With RPBE//r²SCAN+rVV10, we obtain for the removal of one surface atom as NO(g) on clean TiN(100) surface after uptake of 1.4 O atoms/nm² (in-plane supercell area: 0.71 nm2) (remark: not checked against measurements; a rebuilt layer, which a real surface needn't reach; an upper bound) an E_rem, lowest value among the sites found, any ligands sourced from the surface of 6.14 eV.